{"compound": "β-N4Si3", "system": "tantalum substitutional on silicon, charge +1, no free-carrier scattering, 1e20 defects/cm³, averaged over directions", "method": "PBEsol (partly with r²SCAN force constants) + T-matrix and Boltzmann transport", "remark": "the same calculation in r2SCAN missed its lab check on dopants that give free carriers; the defect's scattering is probably a little low; this method makes the pure crystal's conductivity far too high", "added thermal resistivity at 300 K [m K/kW]": 14}